Calculated properties

At the RPA@r²SCAN level, Li₂Ta₂SeO₃ (P3m1) (remark: doubtful: it includes the strain energy of another functional's geometry) shows a formation enthalpy of -2.0 eV per atom.

At the PET-OMat-S (machine-learned potential) level, V₈Cr (I4/mmm) shows a formation enthalpy of 0.0 eV per atom.

At the PBEsol level, Sr₂Ag₂ZrSe₄S (Cm) shows a formation enthalpy of -1.2 eV per atom.

At the SevenNet-0 (machine-learned potential) level, AgAu₃Al₄O₈ (R3̄m) shows a formation enthalpy of -1.9 eV per atom.

At the PBEsol level, Cr2PtB2 (Immm) (remark: not the ground state; doubtful) shows a formation enthalpy of -0.3 eV per atom.

At the r2SCAN level, Ni₁₂AlSb₃ (P4/mmm) shows a formation enthalpy of -0.2 eV per atom.

According to SCAN, C12H12Br12 (P-1) (remark: doubtful: it includes the strain energy of another functional's geometry) has a formation enthalpy of -0.1 eV per atom.

According to HSE06, Al₂GaSb₂As (I4mm) (remark: doubtful: it includes the strain energy of another functional's geometry) has a formation enthalpy of 0.0 eV per atom.

At the PBEsol level, Mn3Co4Pb (P4/mmm) shows a formation enthalpy of 0.2 eV per atom.

According to PET-OMat-S+D3(BJ) (machine-learned potential), SiSSe (Ima2) has a formation enthalpy of -0.6 eV per atom.

At the PET-OMat-S (machine-learned potential) level, Zr4MoIr3 (I4/mmm) shows a formation enthalpy of -0.7 eV per atom.

According to LDA, Y₂CrMoCSi₂ (Cm) (remark: doubtful: it includes the strain energy of another functional's geometry) has a formation enthalpy of -0.6 eV per atom.

According to PBEsol, ZrMnRhGe (F4̄3m) has a formation enthalpy of -0.5 eV per atom.

At the PBEsol level, MgSnTe₂ (P4/nmm) shows a formation enthalpy of -0.5 eV per atom.

At the PBEsol level, TaNb₂Mo₃ (P2/m) shows a formation enthalpy of -0.1 eV per atom.

At the r²SCAN+D3(BJ) level, SnSSe (Pbcm) shows a formation enthalpy of -0.4 eV per atom.

According to RPA@r²SCAN, Mg₃WN₄ (I4̄2m) (remark: doubtful: it includes the strain energy of another functional's geometry) has a formation enthalpy of -0.9 eV per atom.

At the r2SCAN level, V₆Al₂C (Immm) (remark: doubtful: it includes the strain energy of another functional's geometry) shows a formation enthalpy of -0.3 eV per atom.

At the MACE-MPA-0 (machine-learned potential) level, GaScO₃ (R3m) shows a formation enthalpy of -2.6 eV per atom.

According to PBEsol, ZrCoNiZn (F222) (remark: doubtful: it relaxed to a cell whose proportions differ from the given one's by over 8%) has a formation enthalpy of -0.3 eV per atom.

According to PET-OMat-S+D3(BJ) (machine-learned potential), Ag₂B₂S₃Se (P1) (P1 site ordering, fraction of unlike pairs = 40%) has a formation enthalpy of -0.3 eV per atom.

According to r2SCAN, W₂Cu₅Pt₇Ni₂ (I4̄2m) has a formation enthalpy of -0.1 eV per atom.

At the PBEsol level, MnFePdNi5 (Amm2) shows a formation enthalpy of -0.1 eV per atom.

At the LDA level, ZnInN (P4/nmm) (remark: doubtful: it includes the strain energy of another functional's geometry) shows a formation enthalpy of 0.2 eV per atom.